DFT results

With GAM, we obtain for Ca2MgCoS4 in Pmm2 (remark: doubtful: it includes the strain energy of another functional's geometry) a CaMgS2–CaCoS2 mixing energy (Pmmn endmembers as reference) of 22.23 meV/atom.